compound	space group	case	functional	remark	median photon energy hν for optical transitions [eV]
Ga2Te3	I41md, no. 109	-	DFT-HSE06	-	5.127
Ba2CPNIBr	Pm, no. 6	(2,2) superlattice	DFT-r2SCAN	-	6.745
Mg2SnGeO6	Amm2, no. 38	(2,2) superlattice	GW (G0W0@r²SCAN)	-	12.41
Rb6TeSe5	P31m, no. 157	-	DFT-r2SCAN	-	6.236
tetragonal PbTiO3	P4mm	-	DFT-HSE06	-	8.011
SrCaTi2O6	P4/mmm	1 + 1 superlattice	HSE06+BSE	-	6.004
KInO2	P63/mmc, no. 194	-	HSE06+BSE	-	7.653
Sr2MgZnP2F2	P-4m2, no. 115	(1,1) superlattice	DFT-HSE06	-	5.516
ordered Sn0.5Ge0.5Se2	P2221, no. 17	(4,4) superlattice	MVS	-	5.709
delafossite CuAlO2	R-3m, no. 166	-	DSH	-	8.402
MgCdC3	P2/c, no. 13	(2,2) superlattice	DFT-r2SCAN	-	3.952
GeS2	P42/nmc, no. 137	-	DFT-r2SCAN	-	6.346
SbNbO4	Cmc21, no. 36	-	DFT-r2SCAN	-	6.400
La2S3	P21/m, no. 11	-	HLE17	-	5.208
Ca2ZnCdP2	P2/m	2 + 2 superlattice	HSE12	-	4.180
BaPbTi2O6	P4mm, no. 99	(2,2) superlattice	DD-PBE0	-	7.548
chalcopyrite CuGaS2	-	-	PBEsol+D3(BJ)	-	4.658
ZrGeO4	I41/a	-	DFT-PBEsol	-	8.402
cubic LaAlO3	-	-	DFT-r2SCAN	-	9.509
Cu2GeSSe2	Cmc21, no. 36	-	DFT-r2SCAN	-	2.936
RbKCu2C4	Pmmm	2 + 2 superlattice	DFT-PBEsol	-	4.060
Rb2CuAuC4	P4/mmm, no. 123	(3,3) superlattice	N12-SX	-	6.103
ordered Zr0.5Hf0.5O2	I41/a, no. 88	-	DFT-r2SCAN	doubtful: a label or description may not fit the structure that was computed	9.084
reidite (ZrSiO4)	I41/a	-	DD-RSH-CAM	-	12.81
LaGaTe2	Pmn21, no. 31	-	DFT-HSE06	-	3.748
KCuC2	P42/mmc, no. 131	-	DFT-r2SCAN	-	4.262
YZnAsO	P4/nmm, no. 129	-	TASK	-	5.285
MgVIrZn	F-43m, no. 216	-	SG4	-	1.206
scheelite HfGeO4	-	-	DFT-PBEsol	-	9.221
InN	P42/mnm, no. 136	-	GW (G0W0@HSE06)	-	5.244
Zn2Cd2SeTe3	R3m, no. 160	(2,2) superlattice	DFT-HSE06	-	5.417
ScN	P42/mnm, no. 136	-	evGW@r²SCAN	-	7.564